formula	symmetry	method	average electron effective mass [m_e]
KHBr2	R-3m	rSCAN	0.44